HSE06@PBE gives B6O (#166) (+1.6% uniaxial strain along [1-100], other dimensions held) a calculated band gap of 2.78 eV.
r²SCAN predicts that a sheet of TiSSe (remark: doubtful) has a work function of 5.47 eV.
vdW-DF2 predicts that 1T-HfSe2 (P-3m1) (+0.5% biaxial strain in the (0001) plane) has a hole mass (harmonic mean over directions) of 0.610 m_e, an energy relative to the unstrained cell of 0.540 meV/atom and a mean in-plane stress, positive in tension of 0.592 GPa.
PET-OMAD-S+D3(BJ) (machine-learned potential) predicts that Mg2CaSb2 (#164) (-1.5% biaxial strain in the (0001) plane) has an energy relative to the unstrained cell of 3.879 meV/atom and a mean in-plane stress, positive in tension of -1.601 GPa.
MACE-MPA-0 (machine-learned potential) predicts that Sn2ZnGeO4 (#8) (+1.2% biaxial strain in the (100) plane) has an energy relative to the unstrained cell of 1.905 meV/atom and a mean in-plane stress, positive in tension of 1.492 GPa.
GGA-PBE predicts that Ni4SiGe3 (#6) (+2% biaxial strain in the (001) plane, other dimensions held) (remark: doubtful) has an energy relative to the unstrained cell of 10.51 meV/atom.
SevenNet-l3i5 (machine-learned potential) predicts that TiHfMn2O6 (#146) (+1% biaxial strain in the (0001) plane) has a volume of 11.8 Å³/atom.
PBE+U gives CrAg2Cs2O4 (#12) a lattice constant a of 11.32 Å, a lattice constant b of 5.773 Å, a lattice constant c of 10.99 Å and a β of the conventional cell of 97.20 °.
rVV10 predicts that MnPdFe2 (#156) (remark: not the ground state; doubtful: the cell isn't fully relaxed) has a magnetic moment of 0.38 μB/atom.
PBE+D3(BJ) gives rhombohedral WS2 (at 0.5 GPa) a lowest optical phonon at the zone centre (negative if imaginary) of 297.5 cm⁻¹.
PET-OMat-S+D3(BJ) (machine-learned potential) gives Nb2TaP3 (#8) (remark: without LO-TO splitting) a highest zone-center phonon of 425 cm-1.
GGA-PBEsol predicts that SbBiO4 (#63) has an electron effective mass of 0.63 m_e.